Formula	Space group	Case	Functional	Remark	Result	experiment
ordered GaP₀.₅As₀.₅	F4̄3m, cubic	neutral P_Ga center (next to 2 As and 2 P), 32-atom cell, μ_i = μ_i(pure element)	DFT-PBE	doubtful: it includes the strain energy of another functional's geometry	energy of formation 2.5 eV	-
ScGaAl₂Se₆ (scandium gallium aluminum selenide)	R3, rhombohedral	neutral Xeᵢ center, 40-atom host supercell	DFT-HSE06	-	theoretical width of the largest electronic gap close to E_F 1.136 eV; theoretical ε(lowest unoccupied) − ε(highest occupied) 1.136 eV	-
LaMnAs (lanthanum manganese arsenide)	P4/nmm, tetragonal	(100) face, slab thickness = 6.0 Å	r2SCAN+rVV10	doubtful: it includes the strain energy of another functional's geometry	γ_surf 1.2 J/m2	-
Ti6BSi2	P-62m	neutral B-on-Si antisite, 27-atom cell, from the pure elements	DFT (LDA)	doubtful: it includes the strain energy of another functional's geometry	energy of formation 2.1 eV	-
Li4SeS3	P3m1	-	DFT (LDA)	-	electron effective mass m* 0.42 mₑ	-
HfO2	P42/nmc	neutral O vacancy, 48-atom cell, O-rich	MACE-MPA-0+D3(BJ) (machine-learned potential)	-	energy of formation 4.3 eV	-
ScBiO₂Te	I4mm, tetragonal	Ge_Bi center, substitution level 1/5	DFT-PBE	-	energy of substitution 0.1 eV	-
ordered Zr₀.₅Ti₀.₅N	P4/mmm, tetragonal	-	DFT (LDA)	-	DOS near E_F (about ±0.2 eV) 0.401 states/eV per atom; average band velocity magnitude at E_F 7.555 10⁵ m/s	-
hcp Ir	-	-	DFT-r2SCAN	-	DOS near E_F (about ±0.4 eV) 1.186 states/eV per atom	-
intermetallic MoAl₅	P6₃22, hexagonal	Pb_Al center (site 1 of 3), substitution level 1/30	DFT-PBEsol	-	energy of substitution 2.1 eV	-
delafossite AgAlO₂	R3̄m, rhombohedral	Cu_Ag center, substitution level 1/7	DFT-PBE	-	a 2.917 Å; unit-cell edge length c 18.35 Å; doped-site bond distance d_avg, averaged over the 2 nearest neighbours 1.966 Å; relative variation of the volume per atom -1.439 %	-
Hf₂ZrTa₃N₆ (hafnium zirconium tantalum nitride)	P6̄2m, hexagonal	-	DFT-PBE	-	mean atomic volume 11 Å³ per atom	-
CsAuBr₃ perovskite	I4/mmm, tetragonal	(100) face, slab thickness = 4.0 Å	DFT-PBE	-	VBM depth below vacuum 5.6 eV	-
CrWB₂ (chromium tungsten boride)	Amm2, orthorhombic	(010) face, slab thickness = 6.1 Å	rVV10	doubtful: it includes the strain energy of another functional's geometry	γ_surf 4.0 J/m2	-
ordered InGa₀.₅Al₀.₅Se₁.₅S₁.₅	P1, triclinic	-	DFT-HSE06	-	theoretical VBM–CBM gap 0.9 eV	-
cubic ReO3	Pm-3m	-	DFT-PBEsol	-	a 3.767 Å	a = 3.75 Å (cubic)
SrBiO2Br	Cmcm	-	HSE06+D3(BJ)	-	theoretical VBM–CBM gap 4.2 eV	-
B1 ZnO	-	(001) face, slab thickness = 6.4 Å	vdW-DF-cx	-	electron affinity 3.9 eV	ZnO (P63mc): electron affinity = 4.2 eV (approximate)
intermetallic CuInAl	F4̄3m, cubic	(110) face, slab thickness = 4.3 Å	PET-OMAD-S (machine-learned potential)	-	γ_surf 1.0 J/m2	-
SnSi₂Ge₃	Imm2, orthorhombic	-	PET-OMat-S+D3(BJ) (machine-learned potential)	-	lowest optical-branch frequency at the BZ center (negative for an imaginary mode) 63.74 cm-1	-
alpha-CsCl	Pm3̄m, cubic	I_Cl center, substitution level 1/16	MACE-MPA-0 (machine-learned potential)	-	energy of substitution 0.9 eV	-
Si-I	-	(111) face, 15.7-Å-thick slab passivated with hydrogen	DFT-PBE	-	electron affinity 3.8 eV	-
NaMgAs (sodium magnesium arsenide)	P4/nmm, tetragonal	(001) face, slab thickness = 14.4 Å	HSE03	-	VBM depth below vacuum 3.2 eV	-
Zr₂CS MAX phase	-	neutral V_S center, 32-atom cell, μ_i = μ_i(pure element)	PET-OMAD-S (machine-learned potential)	-	energy of formation 4.1 eV	-
ordered Mg₀.₅Zn₀.₅Te	P3m1, trigonal	(112̄0) face, slab thickness = 8.8 Å	DFT-PBE	doubtful: it includes the strain energy of another functional's geometry	γ_surf 0.2 J/m2	-
Pb₃Cd₂Se₅ (lead cadmium selenide)	C2/m, monoclinic	(010) face, slab thickness = 6.0 Å	PET-MAD-S 1.6 (machine-learned potential)	-	γ_surf 0.2 J/m2	-
NiSi₃P₄	Fmm2, orthorhombic	neutral P_Ni center, (110)-oriented, in-plane biaxial strain of +0.75%, supercell size 32 atoms	DFT-PBEsol	doubtful	total spin moment m_s of the cell 0.108 μB; maximum spin magnetic moment on a single atom 0.013 μB	-
SrCo₂As₂ (strontium cobalt arsenide)	I4/mmm, tetragonal	Cu_Co center, substitution level 1/10	DFT-PBE	-	DOS near E_F (about ±0.4 eV) 0.748 states/eV per atom; spin polarization around the Fermi energy 3.50 %; total spin moment m_s of the cell 5.289 μB; maximum spin magnetic moment on a single atom 0.586 μB	-
In₂Te₃ (indium telluride)	R3̄m, rhombohedral	2D form, 2-layer-thick film	DFT-PBEsol	-	theoretical VBM–CBM gap 0.0 eV	bulk In2Te3 (α, F-43m): band gap = 1.1 eV (298 K)
Si2CGe	P3m1	-	PET-OMAD-S (machine-learned potential)	-	mean atomic volume 15 Å³ per atom	-
InSe (indium selenide)	P1̄, triclinic	-	PBE+D3(BJ)	-	a 4.127 Å; lattice parameter b 4.502 Å; unit-cell edge length c 6.270 Å; D_calc 6.256 g/cm³; mean distance to the closest neighbouring atom 2.683 Å; mean interatomic distance between indium and its 4 nearest neighbouring atoms 2.727 Å	InSe (phase not stated): density = 5.55 g/cm³
ordered Ba₀.₅Sr₀.₂₅Ca₀.₂₅TiO₃	Imm2, orthorhombic	-	rigid-ion Morse (force field)	doubtful	bulk modulus K 167 GPa	-